{"formula": "Ca₄SnGeS₆", "sg": "#12", "xc": "r2SCAN", "average volume per atom [A^3/atom]": 23.0}
{"formula": "TiMnO4", "sg": "P21/c", "case": "+1% biaxial strain in the (001) plane", "xc": "PBEsol", "average volume per atom [A^3/atom]": 9.8}
{"formula": "TiNb₃Co₈", "sg": "#156", "xc": "PBEsol", "average volume per atom [A^3/atom]": 12.1}
{"formula": "Ti₄NiAg", "sg": "#123", "case": "(110)-plane biaxial strain: +2%", "xc": "HSE06", "average volume per atom [A^3/atom]": 16.1}
{"formula": "MoTe₂F", "sg": "#166", "xc": "PET-OMat-S (machine-learned potential)", "average volume per atom [A^3/atom]": 22.9}
{"formula": "Pb₄GaTaO₈", "sg": "#65", "case": "under an applied pressure of 4 GPa", "xc": "PBEsol", "average volume per atom [A^3/atom]": 13.8}
{"formula": "CrPt₉Cu₂", "sg": "#123", "xc": "PBEsol", "average volume per atom [A^3/atom]": 14.2}
{"formula": "CoIn₂TiO₆", "sg": "#146", "xc": "r2SCAN", "average volume per atom [A^3/atom]": 11.5}
{"formula": "Pt₂NiSi₂", "sg": "#156", "xc": "r2SCAN", "average volume per atom [A^3/atom]": 15.5}
{"formula": "epsilon1-Cu3Ge", "sg": "Pmmn", "case": "+0.8% uniaxial strain along [010]", "xc": "r2SCAN", "average volume per atom [A^3/atom]": 12.4}
{"formula": "BaFePtP₂", "sg": "#22", "xc": "PBEsol", "average volume per atom [A^3/atom]": 19.0}
{"formula": "IGZO", "sg": "#160", "xc": "PBEsol", "average volume per atom [A^3/atom]": 11.7}